Simulation summary

Q: What does CCSD(T)//PBE0-D3(BJ) give for the gas-phase reaction SnH3(NEt2) → SnH4 + EtN=CHMe (remark: not checked against measurements)?
A: The reaction enthalpy ΔH_r at T = 298 K is 59.3 kJ/mol.

Task: estimate the DFT-PBEsol result for the band of the rock of NH2 bonded to Si (the higher in wavenumber of 2 such; one mode per cell) on a-Si3N4 with NH2 and NH surface densities of 4.3 and 4.3 nm⁻² (1.2 nm² cell) (remark: such values missed their lab check in r2SCAN+rVV10; one small patch, and a learned potential made the glass).
Answer: band position (harmonic approximation) 929 cm⁻¹

Q: What does HSE06-D3(BJ)//r²SCAN+rVV10 give for the reaction [C4H12NSi]* + Ru(tmm)(CO)3 → [C4H12NSi]Ru(tmm)(CO)2* + CO (Ru(tmm)(CO)3 = tricarbonyl(trimethylenemethane)ruthenium) at a full inhibitor layer of bis(dimethylamino)dimethylsilane (bound by SiMe2(NMe2)2 + H* → SiC4H12N* + C2H7N; 2.0 per nm²), less one molecule per cell, on amorphous TiO2 with 4.1 OH per nm² (1.46 nm² cell) (remark: not checked against measurements; an unconfirmed saddle; one patch of a glass that a learned potential made)?
A: The E_TS relative to the separated reactants is 1.40 eV and the activation energy E_a referenced to the adsorbed state is 2.29 eV.

Task: estimate the PBEsol ΔSCF on r²SCAN geometries result for silicon at the boron position in cubic BN (charge +1, atom: N with 3 B at 1.57 Å and 1 Si at 1.68 Å, 1.7 Å from the defect) (remark: such values missed their lab check).
Answer: ΔE_B(N 1s) relative to the perfect crystal 1.00 eV

Q: What does rev-vdW-DF2 on r²SCAN+rVV10 geometries give for one Ar atom in amorphous AlN (at one cell's lowest site, centred 2.19 Å from the nearest atom of the undisturbed glass, closest contact Ar to N 2.46 Å) (remark: not checked against measurements; a learned potential made the glass)?
A: The E(host + dissolved gas) − E(host) − E(free gas) is 3.34 eV.

Task: estimate the DFT-r2SCAN result for a free-standing 0.75 nm thick (100) film of IrAl (Pm-3m, No. 221) (5 atomic layers, both faces Al-terminated, 300 K, current along [010], by projection on atomic spheres) (remark: magnetic here, unlike the bulk, perhaps spuriously).
Answer: G_layer/G_total (ballistic, layer 1 from the top, Al) 12.8 %, G_layer/G_total (ballistic, layer 2 from the top, Ir) 36.3 % and G_layer/G_total (ballistic, layer 3 from the top, Al) 1.8 %

Q: What does binary-encounter-Bethe (BEB) theory on Hartree-Fock orbitals with an ωB97M-V threshold give for gaseous CF3OCH3 (name: methyl trifluoromethyl ether)?
A: The σ_max (total electron-impact ionization) is 7.94 Å².

Q: What does PBE0-D3(BJ)/SMD//B3LYP-D4 give for the aqueous cleavage of the Si-N bond of Si(NH2)3-NHSiH3 (a cluster model of silicon nitride) by acetic acid (3 further explicit waters, etchant at 1 mol/L, an alternative to the lowest path found, associative path) (remark: this method missed its lab check; ωB97M-V's Si-N barriers are far below those from measured etch rates)?
A: The largest free energy barrier at 25 °C measured from the reactants or any preceding minimum is 97.9 kJ/mol.

Q: What does r²SCAN+rVV10 give for atomic bromine on the bare Co(0001) surface (coverage 1.19 per nm²)?
A: The shortest Br-Co bond length between adsorbate and surface is 2.46 angstrom.

Task: estimate the ωB97M-V//r²SCAN+rVV10 result for the reaction O-H* + PH2(tBu) → O-PH(tBu)* + H2 (PH2(tBu) = (tert-butyl)phosphine) on amorphous Si2N2O with 1.7 NH2, 3.4 OH and 3.4 NH per nm² (1.18 nm² cell) (remark: not checked against measurements; its edge-sharing tetrahedra may be unusually reactive; one patch of a glass that a learned potential made; the gaseous product is hardly bound there; the slab has a lower form).
Answer: ΔE_r for forming the adsorbed products from the non-interacting reactants -0.14 eV

Q: What does r²SCAN on r²SCAN+rVV10 geometries give for a surface Al atom (bonded to 6 Ru and 4 Al, and to I of the adsorbate; 0.1 Å below the adsorbate-free surface's top heavy atom; one of 2 alike) beside intact adsorbed SiI4 on bare RuAl(110) (coverage 1.00 per nm²) (remark: at best metastable, as a reacted form is lower)?
A: The Bader atomic charge q(Al) in the electronic ground state is 1.85 e and the final-state partial charge on Al from Bader analysis, including the charge of the core hole is 0.41 e.

Q: What does r²SCAN+rVV10//rev-vdW-DF2 give for dissociation of adsorbed CH3CH(CH2)NC(CH3)NCH(CH3)CH3 into CH3CH(CH3)NC(CH3)NC(CH2)CH3* and H* on Al-terminated θ-CuAl2(001) (remark: not checked against measurements)?
A: The reaction energy with each species adsorbed separately is 0.32 eV.

Q: What does DFT-PBEsol give for a supported Ir_6 cluster on bare RuO2(110) (lowest form found, unreacted with the surface) (remark: the same calculation in r2SCAN+rVV10 missed its lab check; the slab's magnetism may be an artefact)?
A: The E_f/atom, referenced to the bulk metal is 1.82 eV, the binding energy per atom relative to free atoms (positive = bound) is 6.56 eV and the splitting energy into 3-atom + 3-atom adsorbed clusters is 4.09 eV.

Q: What does PBE0-D3(BJ)//ωB97X-D3(BJ) give for gaseous SeOBr2 (name: dibromooxoselenium) (remark: not checked against measurements)?
A: The vertical ionization energy is 10.42 eV, the adiabatic ionization potential is 10.27 eV, the vertical electron affinity (VEA) is 1.42 eV, the adiabatic electron affinity (EA_a) is 2.98 eV and the anion vertical detachment energy is 4.37 eV.

Q: What does DFT-r2SCAN give for a Zn atom (bonded to 4 O and 1 H; to 4 O without the defect; 2.16 Å from the defect) at an O vacancy holding one H (charge -1; as H on metal; the missing O was bonded to 2 In, 1 Ga and 1 Zn; nearest metals Zn at 1.7 Å, Ga at 1.7 Å, In at 2.0 Å, In at 2.3 Å and Zn at 3.2 Å) in amorphous InGaZnO4 (cooled at 3 K/ps) (remark: such values missed their lab check; a learned potential made the glass; it may ionize in a larger cell; metals trap two of the electrons, and in HSE06 such forms are almost never as stable as charge +1)?
A: The nuclear quadrupole coupling constant C_Q of ⁶⁷Zn is -19.1 MHz and the quadrupolar asymmetry is 0.33.

Q: What does r²SCAN ΔSCF on r²SCAN+rVV10 geometries give for a C atom (in C4F5; bonded to F and 2 C) of reacted octafluorocyclobutane (split into F (on Ti), C4F5 (on Ti) and 2 × F (on Si and Ti)) on clean (001)-oriented C54 TiSi2 surface (coverage 0.64 per nm²) (remark: its lab check passed, but had no case like this; the thin slab distorts; the surface is metastable, as it has a lower form; other products may be lower)?
A: The C 1s XPS peak position on a Fermi-referenced binding-energy scale calibrated with one measured line is 285.96 eV.

Q: What does RPBE//r²SCAN+rVV10 give for the etch step (*Ge)(*Si)SiCl2 + Cl(g) → (*Si)SiCl3 + *Ge• (Cl• breaking the Si-Ge back bond, from the Si side; once the site has reacted with 1 Cl2) on Si0.5Ge0.5(100)-(2×1) slab with every dimer atom bonded to a single Cl (1.22 nm² cell) (remark: r2SCAN+rVV10 missed its lab check on barriers; includes the strain of a crowded layer; its electronic state is in doubt; one random arrangement of the alloy; semilocal DFT tends to lower or remove radicals' barriers; the saddle covers only a later part of the step; the saddle covers only part of the step)?
A: The reverse barrier is 0.65 eV.

Task: estimate the DFT-HSE06 result for ScRhGe (Pnma, No. 62) (r2SCAN structure, axes b < a < c).
Answer: Fermi velocity averaged over the Fermi surface 4.18 ×10⁵ m/s

Q: What does PBEsol on r²SCAN+rVV10 geometries give for Ca-substituted rutile TiO2 with interstitial hydrogen (16-f.u. supercell, 1 Ca_Ti, 2 H_i) (lowest arrangement found, stress-free, space group P1, the ideal rutile cell's axes a ≤ b) (remark: not checked against measurements; the rutile cell can't hold a distortion that may lower it)?
A: The mean Born effective charge Z*_aa of Ti is 5.84 e, the average Born effective charge of Ti along the b axis is 5.91 e, the avg. Ti Born effective charge (BEC, cc component) is 7.09 e, the mean Born effective charge Z*_aa of Ca is 2.71 e, the average Born effective charge of Ca along the b axis is 2.81 e and the avg. Ca Born effective charge (BEC, cc component) is 2.87 e.

Q: What does DFT-r2SCAN give for an O atom (bonded to 1 In and 3 Zn; 2.74 Å from the defect) at interstitial H (charge -1; as a hydroxyl; nearest metals Zn at 2.4 Å, Zn at 2.5 Å, Zn at 2.5 Å, Ga at 2.7 Å and In at 2.8 Å) in amorphous In-Ga-Zn-O (In:Ga:Zn = 5:1:6) (remark: such values missed their lab check; a learned potential made the glass; it may ionize in a larger cell; metals trap two of the electrons, and in HSE06 such forms are almost never as stable as charge +1; includes a lasting rearrangement of the glass)?
A: The ¹⁷O quadrupole coupling constant (C_Q) is -2.17 MHz and the quadrupolar asymmetry is 0.77.

Task: estimate the r²SCAN-D4//ωB97X-D3(BJ) result for gaseous IrH2⁻ (singlet, anion of: iridium dihydride) (remark: a ground state's spin is unsure).
Answer: electronic energy difference (triplet minus singlet) 0.21 eV

Task: estimate the r²SCAN on r²SCAN+rVV10 geometries result for a C atom (in C10H10Co2O4; bonded to O and 2 Co, and to Ir of the surface) of reacted dicobalt hexacarbonyl tert-butylacetylene (split into C10H10Co2O4 (on Ir), CO (on Ir and O) and CO2 (with O from the slab, with no bond to the surface)) on Ir(111), with a quarter layer of O in fcc hollows (2×2) (coverage 0.98 per nm²) (remark: other products may be lower).
Answer: Bader atomic charge q(C) in the electronic ground state 0.74 e, final-state partial charge on C from Bader analysis, including the charge of the core hole 0.04 e and number of electrons gained by the adsorbate on core-hole formation from Bader analysis, which overestimates the charge transfer 1.03

Task: estimate the PBE0-D3(BJ) result for the gas-phase reaction WF6 + H2 → WHF5 + HF (remark: not checked against measurements).
Answer: single-step enthalpy barrier at 298 K from separated reactants 174.9 kJ/mol and entropy change from separated reactants to the transition state of one step (298 K, 1 bar) -98 J/(mol K)

Q: What does B2GP-PLYP-D3(BJ)//ωB97X-D3(BJ) give for gaseous SiH2(tBu) (name: (tert-butyl)dihydridosilicon)?
A: The adiabatic electron affinity (EA_a) is 1.21 eV.